DFT results

monoclinic sodium chromium oxide (NaCrO<sub>2</sub>) (space group C2/m, monoclinic), (001) in-plane biaxial strain of +3% by mBJ → hole mass (harmonic mean over directions) 2.857 m_e, largest spin moment on one atom 2.729 μB
rhombohedral InN<sub>2</sub>Sc (space group R-3m, rhombohedral) by HSE06 hybrid DFT → calculated band gap 3.09 eV
4H-SiC (space group P63mc), +3% biaxial strain in the (0001) plane, other dimensions held by PBE+D3 → mean electron effective mass 0.33 m_e; vs observed: unstrained SiC (4H, P63mc): electron mass 0.36 m_e (300 K)
trigonal In<sub>5</sub>N<sub>6</sub>Sc (space group P31m, trigonal) by r2SCAN meta-GGA → elastic Debye temperature 390.7 K